Si(100)-(2×1), with one H on each dimer atom, reaction Si-H* + SiH3(NSi2H6) → Si-SiH3* + disilazane (ligand exchange on a hydrogen-ended surface), 1.18 nm² cell by transition-state theory on rev-vdW-DF2//r²SCAN+rVV10 (remark: not checked against measurements) → log10 surface reaction rate constant (s⁻¹, from the adsorbed state, 300 °C) -1.7, log10 surface reaction rate constant (s⁻¹, from the adsorbed state, 400 °C) 0.3
α-cristobalite SiO$_2$(101) with 4.9 single Si-OH groups per nm², reaction O-SiH(NMe2)2* + H2O + H2O → O-SiH(NMe2)(OH)* + HNMe2 + H2O (co-reactant's ligand exchange; following O-H* + SiH(NMe2)3 → O-SiH(NMe2)2* + HNMe2; the grafted Si is bonded to one O of the surface), 1.63 nm² cell by transition-state theory on rev-vdW-DF2//r²SCAN+rVV10 (remark: r2SCAN+rVV10 missed its lab check on barriers; the products lie above the transition state) → log10 k$_{ads}$→TS (k in s⁻¹) at 100 °C -2.8, log10 k$_{ads}$→TS (k in s⁻¹) at 200 °C 0.1, log10 k$_{ads}$→TS (k in s⁻¹) at 300 °C 1.9, log10 k$_{ads}$→TS (k in s⁻¹) at 400 °C 3.1
H-covered Si(001)-2×1, strained by −3.0% in its plane, reaction Ge (second layer) + Si (top layer) → Ge (top layer) + Si (second layer) (direct exchange between the top two layers; the two bonded atoms swap places directly, with no adatom or vacancy to help), 2.22 nm² cell by transition-state theory on HSE06-D3(BJ)//r²SCAN+rVV10 (remark: not checked against measurements) → log k (base 10, s⁻¹), 400 °C -11.0, log k (base 10, s⁻¹), 600 °C -5.2, log k (base 10, s⁻¹), 800 °C -1.6, log k (base 10, s⁻¹), 1000 °C 0.9